compound	case	theory	remark	activation barrier (from the adsorbed state) [eV]	transition-state energy (relative to the separated reactants) [eV]
amorphous HfO2 with 6.7 OH per nm²	reaction Hf(OiPr)4 → Hf(OiPr)3* + OiPr* (Hf(OiPr)4 = tetraisopropoxohafnium), 2.39 nm² cell	rev-vdW-DF2//r²SCAN+rVV10	r2SCAN+rVV10 missed its lab check on barriers; one patch of a glass that a learned potential made; other bonds change too; the saddle may be that of another motion	1.54	-1.32